Crystal, Space group, System, experiment, Theory, Remark, E_f [eV/atom]
PtHf3S8, "P2/m, no. 10", -, -, SevenNet-l3i5+D3(BJ) (machine-learned potential), -, -1.4
NbMoN2, P-3m1, -, -, DFT-PBEsol, doubtful: it includes the strain energy of another functional's geometry, -0.9
TiSnSe4, -, sheet, -, DFT (LDA), doubtful: it includes the strain energy of another functional's geometry, -0.6
GeSc2Te4, R-3m, -, -, DFT-PBEsol, -, -0.3
Ni3Ag3Sn2, Pmm2, -, -, rSCAN, doubtful: it includes the strain energy of another functional's geometry, 0.1
Si5C2Ge3, I-4m2, -, -, PET-OMAD-S (machine-learned potential), -, 0.2
HfNbGe2, R-3m, -, -, PET-OMat-S (machine-learned potential), -, -0.4
CaMg2PBi, "P3m1, no. 156", -, -, PET-OMAD-S (machine-learned potential), -, -0.7
ordered MnCo2In0.5Al0.5, "R-3m, no. 166", -, -, WC, doubtful: it includes the strain energy of another functional's geometry, -0.1
InBAsSb, "R3m, no. 160", -, -, DFT-PBE, doubtful: it includes the strain energy of another functional's geometry, 0.2
Sc3Al2N5, I4/mmm, -, -, DFT-PBEsol, -, -1.7
YGa2N3, "Immm, no. 71", -, -, SevenNet-0 (machine-learned potential), -, -0.6
MgSiP2, "Pna2_1, no. 33", -, -, PET-MAD-S 1.6 (machine-learned potential), -, -0.5
ordered Sn0.375Si0.125Ge0.5, "P3m1, no. 156", -, -, DFT-PBEsol, -, 0.1
Sc2IrLi, "Fm-3m, no. 225", -, -, DFT-r2SCAN, -, -0.7
NbZr2CN2, "Imm2, no. 44", -, -, optB88-vdW, -, -1.5
Ba3ZrTi2O9, P4/mmm, -, -, DFT-r2SCAN, doubtful: it includes the strain energy of another functional's geometry, -3.5
HfZr3N4, P4/mmm, -, -, DFT-PBE, -, -1.8
MnWC2, Amm2, -, -, DFT-PBEsol, -, 0.6
nickeline (NiAs), P63/mmc, started as P63/mmc, "formation enthalpy -72 kJ/mol (hexagonal, 298 K)", DFT-r2SCAN, doubtful: it includes the strain energy of another functional's geometry, -0.3
alpha-W2C, P-3m1, -, formation enthalpy -26.4 kJ/mol (298 K), DFT-r2SCAN, -, 0.0
CoLa2O4, "I4/mmm, no. 139", -, -, TPSS, doubtful: it includes the strain energy of another functional's geometry, -2.7
TaNb3P4, Pmm2, -, -, SCAN, doubtful: it includes the strain energy of another functional's geometry, -1.0
Sn3SSe2, Immm, -, -, DFT (LDA), -, -0.4
InBi8LiTe14, "P2/m, no. 10", -, -, PET-OMat-S+D3(BJ) (machine-learned potential), -, -0.3
Al2MnNi, P4/mmm, -, -, PET-OMat-S (machine-learned potential), -, -0.5
Ag8S, "Immm, no. 71", relaxed from the Imm2 structure, -, DFT-PBEsol, -, 0.2
NiPtFe2, "P2/m, no. 10", -, -, DFT-r2SCAN, doubtful: it includes the strain energy of another functional's geometry, -0.1
MoRe3O12, "Cmmm, no. 65", -, -, DFT-PBE, -, -1.8
In9ScLa2, "P-3m1, no. 164", -, -, DFT-PBEsol, -, -0.5
SnRbBr3, "Pm-3m, no. 221", -, -, DFT-PBEsol, -, -1.3
ordered MoSSe0.5Te0.5, "P3m1, no. 156", -, -, DFT-PBE, doubtful: it includes the strain energy of another functional's geometry, -0.6